1. ordered Zn3Ga0.5Al1.5O6 in Cm, no. 8, +1% biaxial strain parallel to (001): GGA-PBEsol hole mass (harmonic mean over directions) 1.243 m_e, energy relative to the unstrained cell 1.370 meV/atom, mean in-plane stress, positive in tension 2.286 GPa
2. Nb8CN7 in P-3m1, no. 164: WC density of states within about 0.4 eV of the Fermi level 0.273 states/eV per atom
3. ZrMn2 in Fd-3m, no. 227, lattice fixed to that of ZrV2: PW91 net moment 0.7 μB/atom
4. MgPtVO4 in Imma, no. 74: PBE+U net moment 0.2 μB/atom
5. SrZnSe2 in P3m1, no. 156, pressure: 0.5 GPa: HSE06@PBE theoretical band gap 1.8 eV
6. Ru5Rh in Pmm2, +4.5% uniaxial strain along [100], other dimensions held: GGA-PBEsol density of states within about 0.4 eV of the Fermi level 0.987 states/eV per atom
7. half-Heusler DyPtBi: LDA+U volume 24 Å³/atom
8. PbMoO5 in Amm2, no. 38: HSE theoretical band gap 1.1 eV